First-principles data

Calculations on NH₃(ad) → NH₂(ad) + H(ad) on EtCp/Ir(111) (EtCp precoverage 1.9 × 10¹⁴ cm⁻²) (1.61 nm² cell) with RPBE//rev-vdW-DF2 (remark: any barrier to entering the layer is left out) yield a transition-state energy relative to the gas-phase reactant of 1.20 eV. With RPBE//rev-vdW-DF2, we obtain for the reaction SiH3CH3* → CH3* + SiH3* on Si-terminated CoSi2(111) a transition-state energy relative to the gas-phase reactant of 2.10 eV. With RPBE//rev-vdW-DF2, we obtain for the dissociation of SiH₃OC(CH₃)(CHC(CH₃)(O))* into acac* and SiH₃* on Si-terminated PtSi(011) (b < a < c setting) (acac: acetylacetonate) (remark: the saddle is mainly another motion than the bond's breaking) a transition-state energy relative to the gas-phase reactant of -0.14 eV. With optB88-vdW//rev-vdW-DF2, we obtain for the reaction Al(CH3CH(CH2)CH3)3* → Al(CH3CH(CH2)CH3)2* + CH3CH(CH2)CH3* on Al-terminated θ-CuAl2(001) precovered with 1.1 acac per nm² (1.83 nm² cell, acac: acetylacetonate) (remark: the same calculation in rev-vdW-DF2 missed its lab check on clean surfaces' barriers; the barrier may be too high, as the path starts above the reactants' lowest state; the layer rearranges into a higher form than its reference, and a lower one may exist) a transition-state energy relative to the gas-phase reactant of -1.30 eV. With rev-vdW-DF2, we obtain for the reaction Si2H6* → 2 SiH3* on Si-terminated Mo5Si3(110) (remark: this method missed its lab check; it probably has a faster way to split; a reactant or product has no intact minimum) a transition-state energy relative to the gas-phase reactant of -1.05 eV. With RPBE//rev-vdW-DF2, we obtain for Si₃H₈* → SiH₃SiH₂* + SiH₃* on Si-terminated RhSi(011) (MnP-type, b < a < c) (remark: it probably has a faster way to split; only an estimate, as no saddle converged) a transition-state energy relative to the gas-phase reactant of 0.95 eV. With r2SCAN+rVV10//rev-vdW-DF2, we obtain for the reaction RuO₂* → RuO* + O* on Ru/Si-terminated CsCl-type RuSi(110) (remark: the same calculation in rev-vdW-DF2 missed its lab check; the barrier may be too low, as DFT didn't follow the whole path; the barrier may be far too high, as the path may not begin at the reactant's lowest pose) a transition-state energy relative to the gas-phase reactant of -4.11 eV. Calculations on the reaction Ru(EtCp)(dmpd)* → Ru(cyclo[C(CHCH3)CHCHCHCH])(dmpd)* + H* on Ru(0001) precovered with 0.6 (EtCp) per nm² (1.59 nm² cell, dmpd: 2,4-dimethylpentadienyl) with RPBE//rev-vdW-DF2 (remark: any barrier to entering the layer is left out) yield a transition-state energy relative to the gas-phase reactant of 1.54 eV. Calculations on the reaction Ti(N(CH3)2)4* → Ti(N(CH3)2)3* + N(CH3)2* on Si-terminated C54-TiSi2(111) precovered with 8.8 Si per nm² (1.82 nm² cell) with RPBE//rev-vdW-DF2 (remark: the barrier may be far too high, as the path may not begin at the reactant's lowest pose; the search may have missed a lower arrangement of the layer; DFT didn't follow the whole path) yield a transition-state energy relative to the gas-phase reactant of 0.90 eV. With optB88-vdW//rev-vdW-DF2, we obtain for the reaction Rh(cod)(Cp)* → Rh(cyclo[CH2CH2CHCHCH2CHCHCH])(Cp)* + H* on Rh(111) precovered with 5.1 O per nm² (1.57 nm² cell, cod: 1,5-cyclooctadiene) (remark: the same calculation in rev-vdW-DF2 missed its lab check on clean surfaces' barriers; any barrier to entering the layer is left out) a transition-state energy relative to the gas-phase reactant of -0.91 eV. Calculations on Si₂H₆* → 2 SiH₃* on Cu(111) with r2SCAN+rVV10//rev-vdW-DF2 (remark: the same calculation in rev-vdW-DF2 missed its lab check; it probably has a faster way to split) yield a transition-state energy relative to the gas-phase reactant of -1.43 eV. With RPBE//rev-vdW-DF2, we obtain for the reaction Mo(N(CH3)2)4* → Mo(N(CH3)2)3* + N(CH3)2* on Mo(110) precovered with 3.4 N(CH3)2 per nm² (1.75 nm² cell) a transition-state energy relative to the gas-phase reactant of 4.43 eV and a ΔEa,app (covered − clean), with gas-phase reference states of 4.95 eV.